Within DFT (r2SCAN), Pb5Se5O (C2/m) is found to have a mean distance from the O site to its 6 nearest neighbours of 2.855 Å.